Simulation summary

| compound | space group | case | functional | remark | result |
|---|---|---|---|---|---|
| Fe3Pd | Pm-3m | - | GGA-PBEsol | not the ground state | density of states N(E) averaged over approximately EF ± 0.2 eV 1.227 states/eV per atom; average band velocity magnitude at EF 3.069 10⁵ m/s; spin polarization around the Fermi energy -21.88 %; largest local magnetic moment (spin contribution) 2.442 μB |
| tetragonal scandium strontium vanadium oxide (ScSr2VO6) | P4/mmm, no. 123 | - | GGA-PBEsol | - | density of states N(E) averaged over approximately EF ± 0.2 eV 0.113 states/eV per atom |
| Mn6GaSn | P-6m2 | no spin | MS2 | - | density of states N(E) averaged over approximately EF ± 0.2 eV 1.869 states/eV per atom |
| hexagonal nickel monogermanide | P63/mmc, no. 194 | - | GGA-PBEsol | - | density of states N(E) averaged over approximately EF ± 0.2 eV 0.475 states/eV per atom; average band velocity magnitude at EF 7.078 10⁵ m/s; Voigt–Reuss–Hill shear modulus 53.47 GPa; Young's modulus E in the Hill approximation 144.2 GPa; energy relative to the Pnma phase 39.86 meV per atom; Poisson's ratio (Voigt–Reuss–Hill average) 0.348 |